According to ωB97M-V/C-PCM//B3LYP-D4, the aqueous cleavage of the Si-O bond of Si(OH)3-OAs(OH)2 (a cluster model of arsenic-doped oxide) by H3PO4 with H3O⁺ (3 further explicit waters, etchant at 1 mol/L, its parts already together, associative path) (remark: this method missed its lab check) has a Gibbs energy of the first transition state relative to the separated reactants (Si-O forms and H transfer, 25 °C) of 45.5 kJ/mol, a Gibbs energy of the intermediate relative to the separated reactants (adduct, 25 °C) of 26.2 kJ/mol, a Gibbs energy of the second transition state relative to the separated reactants (Si-O breaks and 2 H transfers, 25 °C) of 69.3 kJ/mol and a Gibbs energy of the product complex relative to the separated reactants (25 °C) of 17.5 kJ/mol.

At the r2SCAN meta-GGA level, the 15 O atoms (those within 4 Å of the defect) at an O vacancy with one H 2.2 Å away (charge -1; as H on metal; the missing O was bonded to 3 In and 1 Ga; the metals nearest to the vacant site are Ga at 1.6 Å, In at 2.2 Å, In at 2.5 Å, In at 2.5 Å and Ga at 3.4 Å) in amorphous In-Ga-Zn-O (In:Ga:Zn = 2:1:2) (remark: not checked against measurements; a learned potential made the glass; it may ionize in a larger cell; metals trap two of the electrons, and in HSE06 such forms are almost never as stable as charge +1; without the cell's charged background, about 0.2 eV higher per unit of positive charge) shows a mean initial-state O 1s binding-energy shift (relative to the same atoms without the defect) of -0.04 eV.

According to r²SCAN on HSE06 geometries, titanium at the gallium position adjacent to fluorine at the oxygen position in monoclinic Ga2O3 (charge +1, spin 1/2, on the O site with 3 Ga at a mean 1.91 Å and the Ga site with 6 O at a mean 2.00 Å, about C1 symmetry, nucleus: Ga with 4 O at 1.82 to 1.87 Å, 3.39 Å from the atom with the most spin) (remark: the isotropic part lacks core polarization; in a test radical the isotropic part was over 25% off the all-electron value) has an isotropic ⁶⁹Ga hyperfine coupling a of 26.9 MHz and an axial ⁶⁹Ga hyperfine coupling b (A∥ = a + 2b) of 0.90 MHz.

At the harmonic transition-state theory on r²SCAN+rVV10//rev-vdW-DF2 level, loss of the cyclic CCHCHCHCH ligand from adsorbed Ru(cyclo-CCHCHCHCH) to the Ru(10-15) surface, leaving Ru* (remark: the same calculation in rev-vdW-DF2 missed its lab check on barriers; an adsorbate's ring lies on the surface, and has nearly left its metal) shows a log10 of the forward rate constant in s⁻¹ (200 °C) of 2.7, a log10 of the forward rate constant in s⁻¹ (300 °C) of 4.5 and a log10 of the forward rate constant in s⁻¹ (400 °C) of 5.7.

At the HSE06 hybrid DFT level, tin at the hafnium position adjacent to aluminum at the hafnium position in monoclinic HfO2 [P2_1/c] (in its lowest form at each charge) (remark: not checked against measurements) shows a transition level above the valence band top at a hydrostatic volume change of -1.5% (-1/-3) of 4.630 eV, a transition level above the valence band top at a hydrostatic volume change of +1.5% (-1/-3) of 4.335 eV, a transition level above the valence band top at -2% biaxial strain in the (001) plane (-1/-3) of 4.850 eV, a transition level above the valence band top at +2% biaxial strain in the (001) plane (-1/-3) of 4.133 eV, a transition level above the valence band top at -1% strain under uniaxial stress along [100] (-1/-3) of 4.569 eV and a transition level above the valence band top at +1% strain under uniaxial stress along [100] (-1/-3) of 4.375 eV.

According to r2SCAN meta-GGA, a Ga atom (bonded to 5 O; 3.68 Å from the defect) at interstitial H (charge +1; as a hydroxyl; nearest metals Ga at 2.4 Å, Ga at 2.5 Å, Zn at 2.8 Å, In at 3.4 Å and Zn at 3.5 Å) in amorphous In-Ga-Zn-O (In:Ga:Zn = 1:3:6) (remark: not checked against measurements; a learned potential made the glass; without the cell's charged background, about 0.2 eV higher per unit of positive charge; with the core hole its sign may differ) has an initial-state Ga 1s binding-energy shift (relative to its element's mean in the defect-free film) of -0.05 eV and an initial-state Ga 1s binding-energy shift (relative to the same atom without the defect) of 0.07 eV.

At the rev-vdW-DF2 level, CO adsorbed on bare Nb(110) (coverage 0.81 per nm², intact) shows a shortest bond from adsorbate C to surface Nb of 2.04 Å.

At the HISS level, a nitrogen interstitial adjacent to an interstitial hydrogen atom in GaN (net spin 0 μB at charge +2 and 1 μB at charge +1) (remark: the pair isn't bound at some charges; such barriers missed their lab check, and real ones can be far lower) shows a classical capture barrier from the configuration-coordinate curves (electron capture at charge +2) of 1.39 eV, a Marcus capture barrier (electron capture at charge +2) of 1.56 eV, a classical capture barrier from the configuration-coordinate curves (hole capture at charge +1) of 0.17 eV and a Marcus capture barrier (hole capture at charge +1) of 0.17 eV.

At the RPBE ΔSCF on r²SCAN+rVV10 geometries level, a C atom (bonded to H, C and S, and to Co of the surface; one of 2 alike) of intact adsorbed thiophene on clean Co(0001) (coverage 1.19 per nm²) (remark: not checked against measurements; at best metastable, as a reacted form is lower) shows a core-level C 1s binding-energy shift (relative to C bonded to H, C and S in gaseous thiophene, after adding the adsorbate-free surface's work function) of -1.32 eV.

According to HSE06-D3(BJ)//r²SCAN+rVV10, the ligand transfer F* + AlCl(CH3)2 → CH3* + AlFCl(CH3), which hands CH3 to a top Al atom (originally bonded to 5 F) on α-AlF3(01-12), five-coordinated site (1.92 nm² cell) (remark: r2SCAN+rVV10 missed its lab check on barriers; a higher saddle may lie on the way; a lower path may exist; a more strongly bound state lies off this path; the saddle may be that of another motion) has an overall barrier (largest rise from any state to a later one, desorption included) of 3.01 eV.

According to r²SCAN on r²SCAN+rVV10 geometries, intact adsorbed CO on clean anatase-TiO2(101) slab (coverage 0.86 per nm²) has a shift of the vacuum level by the adsorbate (relative to the adsorbate-free surface) of -0.25 eV.

At the HSE06 ΔSCF on r²SCAN geometries level, a Ga atom (with a share of the trapped electrons; neighbours O at 1.87, 1.90 and 2.02 Å; nearest metal Zn at 2.52 Å; 3.63 Å from the defect) at interstitial H (charge -1; as a hydroxyl; nearest metals Ga at 2.4 Å, In at 2.8 Å, Zn at 2.9 Å, Zn at 3.0 Å and Ga at 3.6 Å) in amorphous In-Ga-Zn-O (In:Ga:Zn = 3:2:1) (remark: not checked against measurements; a learned potential made the glass; it may ionize in a larger cell; metals trap two of the electrons, and in HSE06 such forms are almost never as stable as charge +1; includes a lasting rearrangement of the glass; without the cell's charged background, about 0.2 eV higher per unit of positive charge) shows a core-level Ga 2p binding-energy shift (relative to its element's mean in the defect-free film) of -0.98 eV.